First-principles data

tetragonal Cu₂La₂Ba₄O₉ in P4̄n2 / HSE06 / theoretical energy gap 3.55 eV
monoclinic Pa₂Y₅O₁₂ in C2/m / HSE06 / theoretical energy gap 1.67 eV
orthorhombic Ga₂AgBaGe in Imm2 / r2SCAN / theoretical energy gap 0.00 eV
monoclinic ZnSiP in Cm / HSE06 / theoretical energy gap 0.17 eV
monoclinic TiRb₃Br₇ in Cm / HSE06 / theoretical energy gap 2.60 eV
La2RhPd3Ga4 in P-4m2 / r2SCAN / theoretical energy gap 0.00 eV
HoBr3 in C2/m / HSE06 (remark: 4f levels left out) / theoretical energy gap 4.88 eV
tetragonal RhAlO₄ in I4₁md / HSE06 / theoretical energy gap 0.86 eV